DFT results

[r2SCAN+rVV10] Si0.5Ge0.5(100)-(2×1), with one Cl on each dimer atom, etch step (*Ge)(*Si)(*SiCl)GeCl + H(g) → (*Ge)(*Si)GeHCl + *SiCl• (H• breaking the Ge-Si dimer bond, from the Ge side), at a site with one Ge that starts bonded to Cl at 2.16, Si at 2.41, Si at 2.47 and Ge at 2.44 Å, whose 2.47 Å bond breaks, 1.22 nm² cell (remark: one random arrangement of the alloy): equilibrium length of the product's new Ge-H bond = 1.53 Å
[r2SCAN+rVV10] Ge(111), with one H on each top Ge atom, etch step (*Ge)SiCl3 + H2O(g) → *GeH + SiCl3(OH)(g) (H2O breaking the last Si-Ge back bond), 1.25 nm² cell: equilibrium length of the product's new Ge-H bond = 1.54 Å